Calculations on Nd3InC in Pm-3m with HSE06 yield a undoped carriers of each sign (300 K) of 8.5e+19 per cm³, a undoped carriers of each sign (600 K) of 2.4e+20 per cm³ and a undoped carriers of each sign (900 K) of 4.2e+20 per cm³.
Calculations on lanthanum pentaphosphide in P21/m, No. 11 with r²SCAN + SOC (remark: The undoped crystal's own electrons and holes change the coefficient by 10 μV/K or more up to 10¹⁸ per cm³ at 300 K, up to 10¹⁹ at 600 K and up to 10²⁰ at 900 K, and the second set's often at heavier doping and lower temperature too. Those values, of which some even have their sign reversed, hang on the gap, and on giving electrons and holes the same relaxation time. r2SCAN usually makes a gap too narrow. HSE06 gives these bands a gap of 0.61 eV) yield a undoped carriers of each sign (300 K) of 8.3e+16 per cm³, a undoped carriers of each sign (600 K) of 5e+18 per cm³ and a undoped carriers of each sign (900 K) of 2.6e+19 per cm³.
With HSE06 + SOC, we obtain for ordered HfSe1.5S1.5 in Pm, No. 6 a undoped carriers of each sign (600 K) of 8e+14 per cm³ and a undoped carriers of each sign (900 K) of 7.8e+16 per cm³.
Calculations on Cu2HgSnSeS3 in Cm, No. 8 with r²SCAN + SOC (remark: The undoped crystal's own electrons and holes change the coefficient by 10 μV/K or more up to 10¹⁹ per cm³ at 300 K, up to 10²⁰ at 600 K and up to 10²⁰ at 900 K, and the second set's often at heavier doping and lower temperature too. Those values, of which some even have their sign reversed, hang on the gap, and on giving electrons and holes the same relaxation time. r2SCAN usually makes a gap too narrow. HSE06 gives these bands a gap of 0.62 eV) yield a undoped carriers of each sign (300 K) of 1.7e+18 per cm³, a undoped carriers of each sign (600 K) of 8.7e+18 per cm³ and a undoped carriers of each sign (900 K) of 2.3e+19 per cm³.
Calculations on CdSiAsP in I212121, No. 24 with HSE06 + SOC yield a undoped carriers of each sign (900 K) of 5.3e+14 per cm³.
With r²SCAN + SOC, we obtain for Tl3SbS4 in P-1, No. 2 a undoped carriers of each sign (900 K) of 1.4e+16 per cm³.
Calculations on tetragonal TlInTe2 in I4/mcm with HSE06 + SOC yield a undoped carriers of each sign (600 K) of 1.3e+16 per cm³ and a undoped carriers of each sign (900 K) of 3.8e+17 per cm³.
With HSE06 + SOC, we obtain for 2H-tungsten(IV) sulfide a undoped carriers of each sign (900 K) of 7.3e+15 per cm³.
With r²SCAN + SOC, we obtain for RhPSe in P213, No. 198 (remark: The undoped crystal's own electrons and holes change the coefficient by 10 μV/K or more up to 10¹⁸ per cm³ at 900 K, and the second set's often at heavier doping and lower temperature too. Those values hang on the gap, and on giving electrons and holes the same relaxation time. r2SCAN usually makes a gap too narrow. HSE06 gives these bands a gap of 1.79 eV) a undoped carriers of each sign (900 K) of 1.7e+17 per cm³.
Calculations on BiCuMo2O8 in P1, No. 1 with r²SCAN + SOC (remark: The undoped crystal's own electrons and holes change the coefficient by 10 μV/K or more up to 10¹⁸ per cm³ at 600 K and up to 10²⁰ at 900 K, and the second set's often at heavier doping and lower temperature too. Those values, of which some even have their sign reversed, hang on the gap, and on giving electrons and holes the same relaxation time. r2SCAN usually makes a gap too narrow. HSE06 gives these bands a gap of 1.65 eV; The holes are so heavy that they may hop rather than move in bands, which the calculation assumes) yield a undoped carriers of each sign (600 K) of 1.7e+17 per cm³ and a undoped carriers of each sign (900 K) of 5.7e+18 per cm³.
Calculations on TmCuSn in P63/mmc, No. 194 with r²SCAN + SOC (remark: The undoped crystal's own electrons and holes change the coefficient by 10 μV/K or more up to 10²¹ per cm³ at 300 K, up to 10²¹ at 600 K and up to 10²¹ at 900 K, and the second set's often at heavier doping and lower temperature too. Those values, of which some even have their sign reversed, hang on the overlap, and on giving electrons and holes the same relaxation time. r2SCAN can close a real gap. In the DFT code and without spin-orbit coupling, HSE06 gives these bands no gap) yield a undoped carriers of each sign (300 K) of 1.7e+21 per cm³, a undoped carriers of each sign (600 K) of 1.8e+21 per cm³ and a undoped carriers of each sign (900 K) of 1.8e+21 per cm³.
With HSE06 + SOC, we obtain for Sr2ZnSbP in Cmc21, No. 36 a undoped carriers of each sign (300 K) of 5.9e+13 per cm³, a undoped carriers of each sign (600 K) of 7.3e+16 per cm³ and a undoped carriers of each sign (900 K) of 1e+18 per cm³.